{"formula": "the aqueous cleavage of the Si-Si bond of SiH2-SiH2 in the ring SiH2(SiH2)3 (a cluster model of amorphous silicon) by HF2⁻", "case": "3 further explicit waters, etchant at 1 mol/L, associative path", "xc": "DLPNO-CCSD(T)/CBS//B3LYP-D4 plus ωB97M-V/SMD solvation", "remark": "this method missed its lab check", "free energy of activation ΔG_act (25 °C, max. rise from reactants or any prior minimum) [kJ mol⁻¹]": 63.8, "log10 of the pseudo-first-order Eyring rate constant per bond in s⁻¹ at 25 °C and 1 mol/L etchant": 1.6}